[DFT-PBEsol] amorphous SiO2 with 4.1 OH per nm², band of the symmetric C-H stretch of CH2 bonded to C and Si (one mode per cell) at the reacting site before the step O-H* + O-Si(nPr)Cl2* → (O)2Si(nPr)Cl* + HCl (earlier: Si(nPr)Cl3 binds at O-H and loses Cl as HCl), 1.5 nm² cell (remark: not checked against measurements; one small patch, and a learned potential made the glass; rough, from few k-points): in-plane IR intensity per cell (x + y) = 4.8 km/mol